Simulation summary

NaSr₃PbB₃N₆ in R3̄m, no. 166; PET-OMAD-S (machine-learned potential) (remark: doubtful: the cell and its end members may not have kept one structure); ΔH_mix relative to NaSr₄B₃N₆ (Im3̄m) and NaPb₄B₃N₆ (Im3̄m): -11.98 meV/atom